DFT results

PBEsol predicts that Fe1 Mo1 Ti1 (Imma, #74) has a K0 of 219 GPa.
SevenNet-l3i5 (machine-learned potential) gives Au1 Cl1 Cs2 (P4/mmm, #123) a K0 of 12 GPa.
PBEsol gives Cu5 Fe4 (I4/mmm, #139) a K0 of 175 GPa.
LDA predicts that Cu2 Mg1 Y1 (Fm-3m, #225) has a K0 of 85 GPa.
PET-OMAD-S (machine-learned potential) gives Hf2 Pt1 V3 (R-3m, #166) a K0 of 168 GPa.
PBEsol predicts that B1 Cl2 Cs1 O3 Zn2 (R32, #155) has a K0 of 35 GPa.
PBEsol gives Mg2Zn2STe2Se (Pm) a K0 of 49 GPa.
PBEsol predicts that ordered RbLiZn0.5Cd0.5Se2 (C222, #21) has a K0 of 26 GPa.
MACE-MPA-0 (machine-learned potential) predicts that Cu2 Ni1 Si1 (I4/mmm, #139) has a K0 of 166 GPa.
PBEsol predicts that Cu1 Rh2 Zr1 (P4/mmm, #123) has a K0 of 207 GPa.
HSE06 predicts that MgAu2Al (P4/mmm) has a K0 of 112 GPa.
PBEsol gives LaAuSi2 (R-3m) a K0 of 102 GPa.
PET-OMAD-S (machine-learned potential) predicts that Ga5 Sn1 (Cmmm, #65) has a K0 of 52 GPa.
PBEsol predicts that FeAlGe (P4/nmm) has a K0 of 143 GPa.
PBEsol gives Ag1 Al5 (P-1, #2) a K0 of 89 GPa.
LDA predicts that K2 O2 Zn1 (I4/mmm, #139) has a K0 of 50 GPa.
rVV10 gives Mo1 Nb1 Se3 Te1 (P3m1, #156) a K0 of 46 GPa.
HSE06 gives Ag1 Al4 Ni2 Rh1 (P4/mmm, #123) a K0 of 157 GPa.
PET-OMAD-S (machine-learned potential) gives Hf1 O1 Ti2 (Cmmm, #65) a K0 of 137 GPa.
PET-MAD-S 1.6 (machine-learned potential) predicts that I5 In2 K3 (C2/m, #12) has a K0 of 12 GPa.
PET-OMat-S (machine-learned potential) predicts that Ba1 Ca3 Pd1 (Pm-3m, #221) has a K0 of 23 GPa.
PET-MAD-S 1.6 (machine-learned potential) gives B1 F5 Na2 (I4_1/amd, #141) a K0 of 37 GPa.
PET-MAD-S 1.6+D3(BJ) (machine-learned potential) predicts that Bi1 F8 Mg1 Sb1 (Cm, #8) has a K0 of 59 GPa.
rVV10 gives Mo1 Se3 Te1 Ti1 (P3m1, #156) a K0 of 44 GPa.